Computed values

Compound; Symmetry; Case; Functional; Remark; Result
BaTiP2S8; P-3; +1.5% biaxial strain in the (0001) plane; DFT (PBEsol); -; "energy relative to the unstrained structure 2.512 meV per atom; mean biaxial stress (tension positive) 1.232 GPa"
CsInBr2; R-3m; (0001)-plane biaxial strain: +1.5%; BLYP; -; "energy relative to the unstrained structure 1.021 meV per atom; mean biaxial stress (tension positive) 0.230 GPa"
FrKF2; R-3m; (0001)-plane biaxial strain: -2.4%; DFT (PBEsol); -; "energy relative to the unstrained structure 3.845 meV per atom; mean biaxial stress (tension positive) -1.131 GPa"
Cu3AgCl4; I-42m; +1.6% biaxial strain in the (001) plane; DFT (PBEsol); -; "energy relative to the unstrained structure 0.792 meV per atom; mean biaxial stress (tension positive) 0.399 GPa"
gamma-magnesium orthogermanate; -; +3.6% uniaxial deformation along [001]; DFT (r2SCAN); -; "energy relative to the unstrained structure 8.565 meV per atom; stress along the uniaxial loading direction (positive for tension) 7.914 GPa"
L12 Mn3Ge; Pm-3m; (001)-plane biaxial strain: -2%; hybrid DFT (HSE06); doubtful; "energy relative to the unstrained structure 5.233 meV per atom; mean biaxial stress (tension positive) -2.421 GPa"
Zn6TiO8; Fm-3m; -0.75% uniaxial deformation along [111]; DFT (PBEsol); -; "energy relative to the unstrained structure 0.326 meV per atom; stress along the uniaxial loading direction (positive for tension) -1.351 GPa"
Zn3Se2Te; Imm2; (001)-plane biaxial strain: -3%; DFT (PBEsol); -; "energy relative to the unstrained structure 10.79 meV per atom; mean biaxial stress (tension positive) -2.467 GPa"
RbTcF6; Fm-3m; +1% biaxial strain in the (110) plane; DFT (PBEsol); -; "energy relative to the unstrained structure 0.302 meV per atom; mean biaxial stress (tension positive) 0.173 GPa"
TiPd2; I4/mmm; +1% uniaxial deformation along [100]; LAK; doubtful; energy relative to the unstrained structure -1.236 meV per atom
KSnFI2; P21/m; +3% biaxial strain in the (001) plane, other dimensions held; r2SCAN+D3(BJ); -; "energy relative to the unstrained structure 6.234 meV per atom; mean biaxial stress (tension positive) 0.950 GPa"
Cd5ZnSeS3Te2; Cm; (010)-plane biaxial strain: -2%; DFT (r2SCAN); -; "energy relative to the unstrained structure 5.185 meV per atom; mean biaxial stress (tension positive) -1.449 GPa"
HgTl2PbCl4; C2/m; -3% biaxial strain in the (100) plane; DFT (r2SCAN); -; "energy relative to the unstrained structure 4.439 meV per atom; mean biaxial stress (tension positive) -0.769 GPa"
AgCu8; I4/mmm; (001)-plane biaxial strain: +2.4%; GFN1-xTB (tight binding); -; "energy relative to the unstrained structure 2.303 meV per atom; mean biaxial stress (tension positive) 0.893 GPa"
hexagonal lanthanum oxide; P-3m1; +1.5% [1-100] uniaxial strain, lateral dimensions fixed; DFT (r2SCAN); -; "energy relative to the unstrained structure 2.390 meV per atom; stress along the uniaxial loading direction (positive for tension) 3.057 GPa"
SrY2F8; C2/m; -1.5% [001] uniaxial strain, lateral dimensions fixed; PET-MAD-S 1.6 (machine-learned potential); -; "energy relative to the unstrained structure 1.558 meV per atom; stress along the uniaxial loading direction (positive for tension) -2.571 GPa"
ordered Ga0.75Al0.25As0.25Sb0.75; Pmm2; (100)-plane biaxial strain: +2.4%; DFT (r2SCAN); -; "energy relative to the unstrained structure 12.10 meV per atom; mean biaxial stress (tension positive) 2.864 GPa"
SrLi2SiTe4; I-42m; +1.6% biaxial strain in the (001) plane; PBEsol+D3(BJ); -; "energy relative to the unstrained structure 2.974 meV per atom; mean biaxial stress (tension positive) 1.077 GPa"
Ba2Cu3AgO4; C2/m; -2% uniaxial deformation along [010]; DFT (PBEsol); -; "energy relative to the unstrained structure 1.779 meV per atom; stress along the uniaxial loading direction (positive for tension) -1.764 GPa"
V2MoCr; Fm-3m; +0.75% uniaxial deformation along [110]; MACE-MPA-0 (machine-learned potential); -; "energy relative to the unstrained structure 0.343 meV per atom; stress along the uniaxial loading direction (positive for tension) 1.083 GPa"
Al3B3As4Sb2; P3m1; (0001)-plane biaxial strain: +1.5%; AM05; doubtful: the k-mesh, or the interpolation on it, may be too coarse; "energy relative to the unstrained structure 2.869 meV per atom; mean biaxial stress (tension positive) 1.829 GPa"
RuAl2; I4/mmm; +0.75% uniaxial deformation along [001]; PET-OMAD-S (machine-learned potential); -; "energy relative to the unstrained structure 0.467 meV per atom; stress along the uniaxial loading direction (positive for tension) 1.415 GPa"
B2PAs; I-42d; -1.5% uniaxial deformation along [110]; PBEsol+D3; -; "energy relative to the unstrained structure 3.345 meV per atom; stress along the uniaxial loading direction (positive for tension) -5.476 GPa"
SrOs2O6; P-31m; (0001)-plane biaxial strain: +1%; SevenNet-l3i5 (machine-learned potential); -; "energy relative to the unstrained structure 2.168 meV per atom; mean biaxial stress (tension positive) 2.467 GPa"
half-Heusler ZrCoAs; -; +2.4% (001) biaxial strain, out-of-plane dimension fixed; DFT (PBEsol); -; "energy relative to the unstrained structure 21.25 meV per atom; mean biaxial stress (tension positive) 8.460 GPa"
ordered Ge0.7Si0.3; R3m; (11-20)-plane biaxial strain: +2.4%; DFT (PBEsol); -; "energy relative to the unstrained structure 13.17 meV per atom; mean biaxial stress (tension positive) 3.839 GPa"
pyrochlore lutetium titanate; -; (001)-plane biaxial strain: +1%; DFT (r2SCAN); -; "energy relative to the unstrained structure 2.943 meV per atom; mean biaxial stress (tension positive) 4.097 GPa"
LiAuH2; R-3m; -1% uniaxial deformation along [11-20]; MACE-MPA-0 (machine-learned potential); -; "energy relative to the unstrained structure 0.104 meV per atom; stress along the uniaxial loading direction (positive for tension) -0.296 GPa"
HfZr2S2Se4; P3m1; (0001)-plane biaxial strain: +1.5%; PET-OMAD-S+D3(BJ) (machine-learned potential); -; "energy relative to the unstrained structure 4.030 meV per atom; mean biaxial stress (tension positive) 1.919 GPa"
ordered Mg0.4Zn0.6S; R3m; applied [1-100]–[11-20] shear of +1.12%; DFT (r2SCAN); -; "energy relative to the unstrained structure 0.231 meV per atom; shear stress 0.319 GPa"
Cs2CaCd2S4; C2/m; -1.2% uniaxial deformation along [100]; DFT (PBEsol); -; "energy relative to the unstrained structure 0.535 meV per atom; stress along the uniaxial loading direction (positive for tension) -0.515 GPa"
zinc-blende magnesium telluride; -; -1% uniaxial deformation along [001]; DFT (r2SCAN); -; "energy relative to the unstrained structure 0.237 meV per atom; stress along the uniaxial loading direction (positive for tension) -0.220 GPa"